rhombohedral Na2Hf3Cl8 (R3m), +4.5% biaxial strain in the (11-20) plane, other dimensions held by DFT (PBEsol) -> strain energy per atom 18.53 meV per atom, mean biaxial stress (tension positive) 2.843 GPa
Ba2YNbO6 (Fm-3m), +2% biaxial strain in the (111) plane, other dimensions held by rev-vdW-DF2 -> strain energy per atom 12.15 meV per atom, mean biaxial stress (tension positive) 6.041 GPa
trigonal Al2NP (P3m1), +4.5% shear strain between [0001] and [1-100] by DFT (PBEsol) -> strain energy per atom 4.380 meV per atom, shearing stress (τ) 2.049 GPa
InCuGa2O4 (P-6m2), +1.6% biaxial strain in the (10-10) plane by r2SCAN meta-GGA -> strain energy per atom 6.509 meV per atom, mean biaxial stress (tension positive) 5.666 GPa